[GGA-PBEsol] Li2IrFeO4 (lithium iridium iron oxide) (R-3m, No. 166), at 3 gigapascals: magnetic moment = 0.58 μB per atom
[r²SCAN] Ca3MnRhO6 (C2/c): magnetic moment = 0.00 μB per atom
[GGA-PBEsol] NbMoO5 (niobium molybdenum oxide) (Amm2, No. 38), +1% biaxial strain parallel to (010) (remark: doubtful): magnetic moment = 0.08 μB per atom
[r²SCAN] Ba3FeNiO6 (R-3c): magnetic moment = 0.36 μB per atom
[PBE+U] K8Cu3Co2O10 (Cm): magnetic moment = 0.22 μB per atom
[LDA] nickel (I4/mmm, No. 139), at 4 gigapascals (remark: doubtful): magnetic moment = 0.57 μB per atom; vs experiment: Ni (fcc, Fm-3m) at ambient pressure: saturation moment per atom 0.606 μB (0 K)
[HSE] SrPbCrNbO6 (F-43m, No. 216), -2.25% biaxial strain parallel to (001): magnetic moment = 0.30 μB per atom
[GGA-PBE] intermetallic Hf3NbFe8 (P3m1, No. 156), +0.8% strain applied along the [0001] axis: magnetic moment = 0.98 μB per atom